At the DFT-PBE level, CuFeCr4S8 (F-43m) (remark: not the ground state) shows a mass density of 3.983 g/cm3, an average nearest-neighbor distance of 2.310 Å, a cell parameter a of 9.911 Å and an average of the 4 shortest interatomic distances from the Fe site of 2.284 Å. Experimentally, CuFeCr4S8 (F-43m) has a = 9.901 Å (spinel, powder, ordered tetrahedral cations). According to DFT-PBE, the lead germanide Pb3Ge7 (Cm, #8) has a mass density of 6.466 g/cm3, an average nearest-neighbor distance of 2.595 Å, a cell parameter a of 14.37 Å, a b of 4.245 Å, a cell parameter along the c axis of 10.82 Å and a lattice parameter β (conventional cell) of 118.4 deg. According to DFT-PBEsol, Hf2GeSiO8 (Pm, #6) has a mass density of 7.739 g/cm3, an average nearest-neighbor distance of 1.900 Å, a cell parameter a of 4.526 Å, a b of 3.025 Å, a cell parameter along the c axis of 9.180 Å and a lattice parameter β (conventional cell) of 90.49 deg. At the DFT (LDA) level, the barium strontium hafnium oxide BaSrHf2O6 (P4/mmm, #123) shows a mass density of 8.228 g/cm3, an average nearest-neighbor distance of 2.206 Å, a cell parameter a of 4.090 Å, a cell parameter along the c axis of 8.179 Å and an average of the 6 shortest interatomic distances from the Hf site of 2.045 Å.